DFT results

1. ZrTi2Ga (space group Cmcm), temperature: 1200: PET-OMat, by classical dynamics average coefficient of linear thermal expansion between 300 K and 1200 K from MD simulations using a universal machine-learning potential 10.4 ppm/K